Simulation summary

According to r²SCAN, half-Heusler zirconium nickel tin (F4̄3m) (temperature: 300) has a 4ph scattering rate Γ_4ph normalised by the total rate for heat-carrying modes at 300 K (BTE with r2SCAN force constants) of 4 %, a phonon mean free path at 50% cumulative lattice thermal conductivity at 300 K (BTE, r2SCAN) of 47.1 nm and a lattice thermal conductivity enhancement on isotopic purification at 300 K (r2SCAN) of 11.6 %. At the r²SCAN level, NaTbW2O8 (P2) (remark: 4f levels left out) shows a calculated band-gap energy of 3.77 eV. According to r²SCAN, Al₂TeS₄ (P4₂/mnm) has a high-frequency dielectric constant of 6.45. According to r2SCAN, of the electrons alone, at long wavelengths, Ti₃Sc₂Ca₃O₁₂ (Ia3̄d) has an optical index n of 1.982 and an optical birefringence of 0.000. According to GGA-PBEsol, Co₂LiKO₄ (R3̄m) has a total magnetic moment per atom of 0.00 μB per atom. At the r²SCAN level, TaNb3B4O16 (P-4m2) shows a calculated band-gap energy of 3.25 eV. According to r²SCAN, As4SeS4 (C2/c) has a volume per atom of 28.1 Å³ per atom. According to r2SCAN, of the electrons alone, at long wavelengths, potassium hexafluoroplumbate (P31c) has an optical index n of 1.469 and an optical birefringence of 0.027. At the r2SCAN+rVV10 level, Hg₃Sr (P6₃/mmc) shows a formation energy per atom of -0.48 eV per atom. At the r²SCAN level, Cd₇K₂ (P3̄m1) shows a total magnetic moment per atom of 0.00 μB per atom. According to r2SCAN+rVV10, Ag₃K₂BH₄ (P3̄) has a crystallographic density Dx of 3.44 g/cm^3, an energy above the convex hull of competing phases of 66 meV/atom, an atomisation energy per atom of 2.91 eV per atom and a density of states at the Fermi level of 0.20 per eV per atom. According to r²SCAN, AlNa₂BS₄ (I4̄) has a crystallographic density Dx of 2.26 g/cm^3, an energy above the convex hull of competing phases of 53 meV/atom and an atomisation energy per atom of 4.08 eV per atom.